| crystal | space group | case | theory | remark | result |
|---|---|---|---|---|---|
| La2NiS4 | Fmmm, orthorhombic | - | PBEsol+DMFT | - | largest persistent d-electron local moment in the paramagnet 0.536 μB; max. instantaneous d moment 1.105 μB; effective mass enhancement 2.737 |
| Ru3Co2Si5 | R-3m, rhombohedral | - | GGA-PBEsol | - | mean density of states in a window of roughly ±0.2 eV centred on EF 0.514 states/eV per atom; spin polarisation near the Fermi level 41.51 %; largest local magnetic moment (spin contribution) 0.602 μB |
| BeCu2GeS4 | Ama2, orthorhombic | - | GGA-PBEsol | doubtful: it relaxed to a cell whose proportions differ from the given one's by over 8% | formation energy per atom -0.5 eV per atom |
| C4H5N3O2 | P1, triclinic | under 1.5 GPa pressure | HSE06+D3(BJ) | - | lowest ω_opt(Γ) (< 0 if imaginary) 86.66 cm^-1 |
| Ca6W2N6O | R-3, rhombohedral | under 6 GPa pressure | r²SCAN | - | unit cell dimension a 7.255 Å; lattice constant c 15.13 Å; ρ 5.115 g/cm^3; ⟨dNN⟩ 2.088 Å; minimum first-shell distance around W 1.843 Å; first-shell W bond distance (max.) 1.843 Å |
| La4AsTe7 | P-4m2, tetragonal | - | r²SCAN | without LO-TO splitting | ω_max(Γ) 157 cm^-1 |
| LiLuO2 | I4_1/amd, tetragonal | +1.5% biaxial (110) strain at constant perpendicular cell length | PET-OMat-S (machine-learned potential) | - | energy difference ΔE with respect to the unstrained lattice 4.284 meV per atom; average in-plane stress (tensile positive) 3.765 GPa |
| In5GaAs3Sb3 | P3m1, trigonal | - | r²SCAN | - | unit cell dimension a 4.432 Å; lattice constant c 21.77 Å; ρ 5.532 g/cm^3; ⟨dNN⟩ 2.673 Å |
| AuAg2InSn4 | P-3m1, trigonal | - | MACE-MPA-0 (machine-learned potential) | - | C44 14.69 GPa; ν_VRH 0.412; longitudinal wave velocity of the polycrystalline aggregate 2.775 km s⁻¹; polycrystalline transverse sound velocity 1.073 km s⁻¹; elastic Debye temperature θD 123.1 K |
| YZnAl4 | F-43m, cubic | in the unit cell of YMgAl4 | r²SCAN | - | calculated band gap Eg 0.0 eV |
| Hf2SnS5Se | P3m1, trigonal | (0001) in-plane biaxial strain of -3% | r2SCAN+D3(BJ) | - | average volume per atom 22 Å3/atom |
| Ti2PdNiSi4 | Pm | -2.4% uniaxial strain along [010] | BEEF-vdW | - | mean density of states in a window of roughly ±0.2 eV centred on EF 0.438 states/eV per atom; energy difference ΔE with respect to the unstrained lattice 1.270 meV per atom; longitudinal stress in uniaxial tension (+) or compression (−) 0.264 GPa |